Simulation summary

When MgCdSe2 (P3m1) is calculated with HSEsol, the enthalpy of formation is -1.07 eV/atom.

We ran DFT-r2SCAN on cubic H₂SiO₂ (Im3̄, no. 204) and found that its enthalpy of formation is -1.80 eV/atom.

When Na5GaO4 (Pmmn) is calculated with DFT-r2SCAN, the magnetic moment is 0.00 μB/atom.

When tetragonal CrF₂ (P4₂/mnm, no. 136) is calculated with r2SCAN+rVV10, the volumetric mass density is 3.69 g/cc, the formation energy ΔE_cp relative to the most competing phases is 126 meV per atom and the E_coh per atom is 4.50 eV/atom. As measured, CrF2 (P21/c) has a density of 3.79 g/cm³ (298 K) and a cohesive energy of 4.75 eV per atom (heats of formation).

When orthorhombic VPO₄ (Cmcm, no. 63) is calculated with DFT-PBE, the computed direct band gap is 0.12 eV.

When rhombohedral Pb₄SnTe₅ (R3̄m, no. 166) is calculated with r2SCAN+rVV10, the cell volume per atom is 33.7 Å^3/atom.

When tetragonal TiNi₈ (I4/mmm, no. 139) (double counting: fixed, kelvin: 600) is calculated with PBEsol+DMFT at 600 K with a fixed double counting, the minimum of the magnetic-ion character at the VBM and at the CBM (DMFT, 0 if gapless or if the gap is set by a wide band) is 0.0 %.

We ran DFT-r2SCAN on Zr4N3 (R-3m) and found that its cell volume per atom is 13.9 Å^3/atom.

We ran r2SCAN+U on monoclinic CaLa₂FeO₆ (C2/m, no. 12) and found that its spin polarisation of the current along its most favourable direction is 0.0 %, its largest altermagnetic splitting between spin-up and spin-down bands is 0.00 eV and its mean altermagnetic spin-splitting energy ⟨ΔE⟩ is 0.000 eV.

When CaVSi2O6 (C2/c) is calculated with DFT-HSE06, the magnetic moment is 0.00 μB/atom.

When C2H3O2Br (P21) is calculated with r2SCAN+D4, the enthalpy of formation is -0.44 eV/atom.

We ran DFT-r2SCAN on rhombohedral NaBiTi₂O₆ (R3̄, no. 148) and found that its magnetic moment is 0.00 μB/atom.